Simulation summary

zinc-blende SiC (3C, F-43m) with 3.12% Cd substitution on the Si sublattice (1.5×10²¹ dopants/cm³) (neutral dopants on a regular lattice, r2SCAN cell of the dopant-free crystal, SOC off) was studied in HSE06 on r2SCAN geometries (remark: not checked against measurements), where its magnetic moment per dopant equals 2 μB, its magnetic moment on Cd equals 0.19 μB and its magnetic moment on Cd's neighbors equals 0.70 μB.